Computed values

| crystal | case | theory | remark | log10(kf/s⁻¹) with zero-point energy correction at 125 °C | log10(kf/s⁻¹) with zero-point energy correction at 400 °C | log10 of the backward rate constant in s⁻¹, including ZPE correction, at 125 °C | log10 of the backward rate constant in s⁻¹, including ZPE correction, at 400 °C |
|---|---|---|---|---|---|---|---|
| Si dangling bond with mixed back-bonding (two C, one N) near nitrided-SiO2-covered 4H-SiC(11-20) | 0.6 Å into the 4H-SiC from interface 2, total charge 0, reaction: Si• + HF → Si-F + H | r2SCAN + transition-state theory with a kT/h prefactor | one path at one site in one model; not checked against measurements | 5.5 | 8.7 | -8.6 | 0.4 |
| Ge dangling-bond defect of the Ge_2O≡Ge type near the interface of GeO2 on Ge(001) | 0.9 Å into the Ge from interface 1, total charge 0, reaction: Ge-H → H in one of that atom's back bonds | RPBE + transition-state theory with a kT/h prefactor | one path at one site in one model; not checked against measurements | -0.3 | 5.3 | 6.5 | 9.3 |